Computed values

wurtzite GaN (space group P63mc), Mn on Ga's site next to interstitial H, charge 0, spin 5/2, about C3v symmetry, nucleus: Ga with 4 N at 1.93 to 2.00 Å, 2.73 Å from the atom with the most spin, mean of 3 alike by PBEsol on HSE06 geometries → e²qQ/h for ⁶⁹Ga 11.2 MHz, N↑ − N↓ in the atom's Voronoi cell 0.011 electrons